Computed values

A barium–lithium defect pair (Ba_Hf–Liᵢ) in monoclinic HfO₂ (charge -1, atom: Ba with 8 O at 2.37 to 3.28 Å, part of the defect) was studied in PBEsol ΔSCF on r2SCAN geometries (remark: such values missed their lab check, which had only other elements), where its Ba 3d core-level shift with respect to Ba_Hf in the -2 charge state equals 0.36 eV.